Computed values

ZnScAlO4 in Imma by LDA (remark: doubtful: it includes the strain energy of another functional's geometry) => heat of formation -3.06 eV atom⁻¹
stannite-type Cu2ZnSiTe4 by PBE (remark: doubtful: it includes the strain energy of another functional's geometry) => heat of formation -0.18 eV atom⁻¹
Hf2N2S in P-3m1 by r2SCAN => heat of formation -2.06 eV atom⁻¹
ordered In0.75Ga0.25N in Cm by PBE => heat of formation 0.02 eV atom⁻¹
GaAlBN3 in P3m1 by PET-MAD-S 1.6 (machine-learned potential) => heat of formation -0.90 eV atom⁻¹
ordered Hf0.5Zr0.5C in P4/mmm by PBEsol => heat of formation -0.98 eV atom⁻¹
InAl5N6 in R32 by PBE => heat of formation -0.96 eV atom⁻¹
TaVC2 in P4/mmm by r2SCAN (remark: doubtful: it includes the strain energy of another functional's geometry) => heat of formation -0.60 eV atom⁻¹
Sc2InN3 in I4/mmm by PET-MAD-S 1.6 (machine-learned potential) => heat of formation -1.44 eV atom⁻¹
ordered Nb0.5Ta0.5VSi2 in Pmmm by PBEsol => heat of formation -0.35 eV atom⁻¹
TaTiGe2 in Immm by PBEsol => heat of formation -0.36 eV atom⁻¹
ScInGaN3 in C2/m by PET-OMat-S (machine-learned potential) => heat of formation -0.51 eV atom⁻¹